Computed values

1. Sb2S2Te [C2/m]: rev-vdW-DF2 minimum nearest-neighbour distance for Sb 2.684 Å